Computed values

Calculations on Au1 Ta2 W1 [#65] with DFT (r2SCAN) yield an average Bader volume of Ta of 15.5 Å³, an average Bader volume of W of 18.0 Å³ and an average Bader volume of Au of 19.5 Å³. With DFT (r2SCAN), we obtain for Ba2Pd3PtAs4 [P-4m2] an average Bader volume of Ba of 24.1 Å³, an average Bader volume of Pd of 19.7 Å³, an average Bader volume of Pt of 22.5 Å³ and an average Bader volume of As of 20.5 Å³. With r2SCAN+rVV10, we obtain for Fr2ZrSe3 [Cmcm] an average Bader volume of Fr of 44.7 Å³, an average Bader volume of Zr of 14.9 Å³ and an average Bader volume of Se of 41.6 Å³. With r2SCAN+U, we obtain for Cu1 O10 U3 [#2] an average Bader volume of Cu of 9.6 Å³, an average Bader volume of U of 14.6 Å³ and an average Bader volume of O of 15.3 Å³. With DFT (r2SCAN), we obtain for In1 Ru5 Sc2 Si2 [#127] an average Bader volume of Sc of 10.6 Å³, an average Bader volume of Ru of 19.7 Å³, an average Bader volume of In of 15.9 Å³ and an average Bader volume of Si of 9.8 Å³. With DFT (r2SCAN), we obtain for Fr3(HSeO4)(SeO4) [Cm] an average Bader volume of Fr of 39.9 Å³, an average Bader volume of H of 1.3 Å³, an average Bader volume of Se of 8.7 Å³ and an average Bader volume of O of 18.4 Å³. Calculations on alpha-AgCuPO4 with DFT (r2SCAN) yield an average Bader volume of Ag of 17.7 Å³, an average Bader volume of Cu of 10.3 Å³, an average Bader volume of P of 2.8 Å³ and an average Bader volume of O of 12.8 Å³. Calculations on antiperovskite Sm3AlC with DFT (r2SCAN) yield an average Bader volume of Sm of 21.7 Å³, an average Bader volume of Al of 43.3 Å³ and an average Bader volume of C of 17.7 Å³. Calculations on BaMgAg2Zn [Imm2] with DFT (r2SCAN) yield an average Bader volume of Ba of 28.0 Å³, an average Bader volume of Mg of 9.6 Å³, an average Bader volume of Ag of 29.8 Å³ and an average Bader volume of Zn of 26.2 Å³. With DFT (r2SCAN), we obtain for ordered Na0.5Li1.5PaSe3 [#12] an average Bader volume of Na of 9.2 Å³, an average Bader volume of Li of 4.2 Å³, an average Bader volume of Pa of 21.4 Å³ and an average Bader volume of Se of 37.6 Å³. Calculations on Mg1 Rh2 Y6 [#71] with DFT (r2SCAN) yield an average Bader volume of Y of 22.9 Å³, an average Bader volume of Mg of 33.9 Å³ and an average Bader volume of Rh of 33.7 Å³. With DFT (r2SCAN), we obtain for In2 Pd4 Y3 [#12] an average Bader volume of Y of 16.3 Å³, an average Bader volume of Pd of 24.7 Å³ and an average Bader volume of In of 23.0 Å³. With DFT (r2SCAN), we obtain for Cu3 La2 Pd1 Zn4 [#115] an average Bader volume of La of 22.4 Å³, an average Bader volume of Pd of 21.1 Å³, an average Bader volume of Cu of 17.5 Å³ and an average Bader volume of Zn of 16.5 Å³. With r2SCAN+rVV10, we obtain for Ba2Te2S5 [P-1] an average Bader volume of Ba of 27.1 Å³, an average Bader volume of Te of 30.9 Å³ and an average Bader volume of S of 31.0 Å³. With DFT (r2SCAN), we obtain for La1 P2 Pt2 [#139] an average Bader volume of La of 19.8 Å³, an average Bader volume of Pt of 19.7 Å³ and an average Bader volume of P of 15.4 Å³. With r2SCAN+rVV10, we obtain for C26H29NO6 [#1] an average Bader volume of C of 9.0 Å³, an average Bader volume of H of 5.9 Å³, an average Bader volume of O of 16.4 Å³ and an average Bader volume of N of 8.3 Å³.